Calculated properties

NiAgAl₃ (No. 160), (112̄0)-oriented surface, slab thickness = 8.5 Å / EAM (force field) / γ_surf 1.13 J m-2